First-principles data

r²SCAN+rVV10 run on BaPtTe in P-6m2 finished: L* = 72, color coordinate a* = -6, b* = 2, CIELAB chroma = 7